First-principles data

- La6IrGa2 (Amm2): DFT-r2SCAN elastic constant (C11) 76.1 GPa, elastic constant (C12) 37.2 GPa, elastic constant (C13) 41.0 GPa, elastic constant (C22) 58.4 GPa, elastic constant (C23) 49.3 GPa, elastic constant (C33) 66.9 GPa
- gamma-ZrH: DFT-r2SCAN elastic constant (C11) 196 GPa, elastic constant (C12) 57.7 GPa, elastic constant (C13) 93.8 GPa, elastic constant (C33) 198 GPa, elastic constant (C44) 64.0 GPa, elastic constant (C66) 8.7 GPa